Simulation summary

- Zr₆ZnIn₅ intermetallic (#65), (010) surface: r2SCAN surface energy 1.32 J/m^2
- Cu5Al6 (Immm), (001) surface: r2SCAN surface energy 0.98 J/m^2
- La2CuS4 (P21/c), (11-2) surface: r2SCAN surface energy 0.66 J/m^2
- MgZn₄O₅ (magnesium zinc oxide) (#36), (100) surface: r2SCAN surface energy 1.20 J/m^2
- Mg₂Ti₃O₈ (magnesium titanium oxide) (#186), (101̄2) surface: r2SCAN surface energy 1.21 J/m^2
- Fe₃GaSi₂ (iron gallium silicide) (#191), (0001) surface: r2SCAN surface energy 2.04 J/m^2
- TlPb₃Se₄ (thallium lead selenide) (#65), (110) surface: r²SCAN+rVV10 surface energy 0.41 J/m^2
- W₁₅MoB₁₆ (tungsten molybdenum boride) (#5), (511̄) surface: r2SCAN surface energy 2.40 J/m^2